Simulation summary

| Formula | Symmetry | System | Method | Remark | Result |
|---|---|---|---|---|---|
| Ir atom inserted into amorphous WO3 | - | charge +3 e, most stable site in each amorphous cell, cell-averaged | DFT-r2SCAN | a learned potential made the glass | Bader charge on the Ir atom 1.68 e; total magnetic moment 1 μ_B |
| Ir(111) (clean surface) | - | surface Ir atom (bonded to H and 9 Ir; level with the adsorbate-free surface's top heavy atom; one of 4 alike) beside the adsorbed product of the step SiH3* → SiH2* + H* (earlier: SiH4 dissociates at its bond to H), surface coverage 0.98 nm⁻² | r2SCAN on r2SCAN+rVV10 geometries | one H had left the Si atom beforehand, which the equation doesn't show; the product may have lower forms | Bader effective charge of iridium in the ground state -0.03 e; Ir Bader charge (core-hole state, incl. hole charge) -0.19 e |
| titanium silicon carbide | P63/mmc | vacancy-mediated Ir diffusion, substitutional on the Si site, paired with V_Si | DFT-r2SCAN | - | net Bader charge of the Ir atom in the transition state -1.98 e; transition-state iridium magnetic moment 0 μ_B; defect relaxation volume in the saddle-point configuration 6.5 Å³; closest Ir-Si contact in the saddle-point configuration 2.39 Å; closest Ir-Ti contact in the saddle-point configuration 2.62 Å |
| trimolybdenum silicide | Pm-3n | vacancy-mediated Ir diffusion, substitutional on the Mo site, paired with V_Mo | DFT-r2SCAN | - | QTAIM charge of Ir in the ground-state configuration -1.04 e; magnetic moment of Ir in the lowest-energy state 0 μ_B; defect-induced volume change upon relaxation, lowest-energy state -7.7 Å³; shortest Ir-Si distance in the lowest-energy state 2.54 Å; shortest Ir-Mo distance in the lowest-energy state 2.61 Å |
| niobium trialuminide | I4/mmm | Ir_Nb center | DFT-r2SCAN | - | Bader charge on Ir -3.57 e; μ(Ir) 0 μ_B; relaxation volume -3.9 Å³; closest Ir-Al contact 2.47 Å |
| WC | P-6m2 | Ir migration by the interstitial mechanism | DFT-r2SCAN | - | QTAIM charge of Ir in the ground-state configuration -0.62 e; magnetic moment of Ir in the lowest-energy state 0 μ_B; defect-induced volume change upon relaxation, lowest-energy state 24.3 Å³; shortest Ir-C distance in the lowest-energy state 1.88 Å; shortest Ir-W distance in the lowest-energy state 2.35 Å |
| ditantalum nitride | P-31m | Ir_i diffusion | DFT-r2SCAN | - | QTAIM charge of Ir in the ground-state configuration -1.42 e; magnetic moment of Ir in the lowest-energy state 0 μ_B; defect-induced volume change upon relaxation, lowest-energy state 18.9 Å³; shortest Ir-Ta distance in the lowest-energy state 2.42 Å; shortest Ir-N distance in the lowest-energy state 2.64 Å |